{"formula": "3R-molybdenum diselenide", "case": "Se-on-Mo antisite defect (Se_Mo), defect formation energy minimized over growth conditions", "xc": "r2SCAN+rVV10 with HSE06 band edges", "formation energy with Fermi level at valence band top (charge +2) [eV]": 3.59, "formation energy with Fermi level at valence band top (charge +1) [eV]": 2.82, "formation energy with Fermi level at valence band top (charge 0) [eV]": 2.85, "formation energy with Fermi level at valence band top (charge -1) [eV]": 3.50, "formation energy with Fermi level at valence band top (charge -2) [eV]": 4.67, "formation energy with Fermi level at valence band top (charge -3) [eV]": 6.34}
{"formula": "Ru0.25Mn0.75Si", "sg": "P2_13, No. 198", "case": "disordered solid solution", "xc": "r²SCAN", "mean sizes of spin moments in atomic spheres (Mn) [μB]": 2.44, "mean sizes of spin moments in atomic spheres (Ru) [μB]": 0.20, "mean sizes of spin moments in atomic spheres (Si) [μB]": 0.11}
{"formula": "CeHf3O8", "sg": "P-1", "case": "(102) surface, ending in CeHfO6 over 2 Hf", "xc": "r²SCAN", "outer atoms move out from slab middle (Hf) [Å]": -0.26, "outer atoms move out from slab middle (Ce) [Å]": -0.05}
{"formula": "AlSnSbO6", "sg": "P-31c, No. 163", "case": "Sn-site Mn (Mn_Sn)", "xc": "r2SCAN with HSE06 band edges", "remark": "further charges may be stable", "unpaired electrons (charge +1)": 2, "unpaired electrons (charge 0)": 3, "unpaired electrons (charge -1)": 4, "unpaired electrons (charge -2)": 5}
{"formula": "Mo0.125W0.875O3", "sg": "P2_1/c, No. 14", "case": "disordered solid solution", "xc": "HSE06", "computed band gap [eV]": 2.88}
{"formula": "Zr3TiS8", "sg": "R-3m, No. 166", "xc": "HSE06", "computed layer band gap [eV]": 1.55}
{"formula": "barium titanate", "sg": "C222_1, No. 20", "case": "(010) surface plane, outermost layer 2 O, subsurface Ba2Ti2O2, from the bulk band edges", "xc": "r²SCAN", "electron affinity [eV]": 2.44, "experiment": "BaTiO3 (phase not stated): electron affinity 3.82 eV (conduction band minimum relative to vacuum)"}
{"formula": "K2LiAlP2", "sg": "Ibam, No. 72", "case": "Li-site Co (Co_Li)", "xc": "r2SCAN with HSE06 band edges", "remark": "further charges may be stable", "transition level above valence band (+1/0) [eV]": 0.91, "transition level below conduction band (+1/0) [eV]": 1.73, "transition level above valence band (0/-1) [eV]": 2.56, "transition level below conduction band (0/-1) [eV]": 0.08}